Q: What does rev-vdW-DF2//r2SCAN+rVV10 give for the reaction Ga(CH3)3(g) + H* → Ga(CH3)2* + CH4(g) (exchange with a surface group; the two bonds swap partners) at a surface Ge atom next to Ge on hydrogen-terminated Si(001)-2×1 surface (2.36 nm² cell) (remark: not checked against measurements)?
A: The reaction barrier with respect to the adsorbed initial state is 0.80 eV, the energy of the activated complex with the isolated reactants taken as zero is 0.37 eV, the reverse barrier height measured from the adsorbed product state is 1.68 eV and the overall kinetic barrier (largest E$_{later}$ − E$_{earlier}$ over all pairs of states, counting desorption) is 0.80 eV.

Task: estimate the RPBE//r2SCAN+rVV10 result for the etch step (*O)3Si(OH) + HF(g) → (*O)2SiF(OH) + *OH (HF breaking the Si-O back bond) on α-SiO$_{2}$ (quartz) (10$\bar{1}$0) with 7.6 vicinal Si–OH per nm² (1.31 nm² cell) (remark: r2SCAN+rVV10 missed its lab check on barriers).
Answer: activation energy E$_{a}$ with respect to the adsorbed reactant state 2.21 eV and transition-state energy minus the sum of the isolated reactant energies 1.89 eV

Task: estimate the RPBE//r2SCAN+rVV10 result for the reaction N-SiHCl2* + NH3 → N-SiHCl(NH2)* + HCl (co-reactant's ligand exchange; following N-H* + SiHCl3 → N-SiHCl2* + HCl; the grafted Si is bonded to one NH of the surface) on β-Si3N4(0001) with 6.0 NH2 and 6.0 NH per nm² (1.50 nm² cell) (remark: r2SCAN+rVV10 missed its lab check on barriers).
Answer: forward barrier, highest climb from a minimum to a saddle point 0.32 eV and ΔE‡ measured from the infinitely separated reactants 0.58 eV

Task: estimate the r2SCAN+rVV10 result for the reaction GeH3SiH3(g) → GeH3* + SiH3* (dissociative adsorption) at the two atoms of one dimer (bare Si and bare Si) on otherwise chlorine-terminated Si(001)-2×1 surface (2.36 nm² cell) (remark: this method missed its lab check on barriers; a lower path may exist).
Answer: reaction barrier with respect to the adsorbed initial state 0.88 eV, energy of the activated complex with the isolated reactants taken as zero 0.09 eV and barrier ΔE‡ to the back reaction 2.75 eV

Task: estimate the HSE06-D3(BJ)//r2SCAN+rVV10 result for the reaction I* + H* → HI(g) (recombinative desorption) at the two atoms of one dimer (Ge-I and Sn-H) on otherwise bare Ge(001)-(2×1) (2.56 nm² cell) (remark: r2SCAN+rVV10 missed its lab check on barriers).
Answer: E$_{a}$ 1.41 eV, reverse reaction barrier relative to the adsorbed product state 0.04 eV and overall kinetic barrier for reaction and desorption (largest cumulative climb between any state and a later one) 1.98 eV

Task: estimate the HSE06-D3(BJ)//r2SCAN+rVV10 with a ωB97M-V cluster correction result for the etch step (*Ge)(*GeH)2GeI + HI(g) → (*GeH)2GeI2 + *GeH (HI breaking the Ge-Ge back bond) on Ge(110) with a monolayer of H (one on each outermost Ge atom) (1.36 nm² cell) (remark: r2SCAN+rVV10 missed its lab check on barriers; other bonds change too).
Answer: activation energy E$_{a}$ with respect to the adsorbed reactant state 2.21 eV, transition-state energy minus the sum of the isolated reactant energies 1.96 eV, backward activation energy E$_{a}$,b 2.22 eV and overall forward barrier (maximum energy rise between any two states in reaction order) 2.21 eV

Q: What does HSE06-D3(BJ)//r2SCAN+rVV10 give for the reaction O-Al(NMe2)2* + H2O → O-Al(NMe2)(OH)* + HNMe2 (co-reactant's ligand exchange; following O-H* + Al(NMe2)3 → O-Al(NMe2)2* + HNMe2; the grafted Al is bonded to one O and one OH of the surface) on hydroxylated α-Al$_{2}$O$_{3}$(0001) (15.3 bridging OH nm⁻²) (1.37 nm² cell) (remark: r2SCAN+rVV10 missed its lab check on barriers)?
A: The activation energy barrier relative to an intermediate state is 0.40 eV, the energy of the activated complex with the isolated reactants taken as zero is -0.32 eV, the reverse barrier height measured from the adsorbed product state is 0.93 eV and the overall kinetic barrier (largest E$_{later}$ − E$_{earlier}$ over all pairs of states, counting desorption) is 0.72 eV.